| Formula | Space group | Method | Volume per atom [A^3/atom] |
|---|---|---|---|
| Pb<sub>7</sub>Sb<sub>2</sub>F<sub>20</sub> | #12 | r2SCAN+rVV10 | 16.1 |
| RuSiSe | #14 | r2SCAN+rVV10 | 16.3 |